isolated neutral N–Se atom pair, lowest-energy state found, zero impact parameter, as a function of c.m. collision energy | scalar-relativistic CCSD(T) (remark: not checked against measurements) | distance of closest approach (at 3000 eV): 0.2475 Å
AlH$_3$Cl* → AlH$_3$* + Cl* on Al/Rh-terminated RhAl(110) | harmonic transition-state theory on r²SCAN+rVV10//rev-vdW-DF2 (remark: the same calculation in rev-vdW-DF2 missed its lab check on barriers) | log10 of the forward rate constant in s⁻¹ (200 °C): 7.6 | log10 of the forward rate constant in s⁻¹ (300 °C): 8.6 | log10 of the forward rate constant in s⁻¹ (400 °C): 9.2 | log10 of the backward rate constant in s⁻¹ (300 °C, per site at unit coverages): 9.1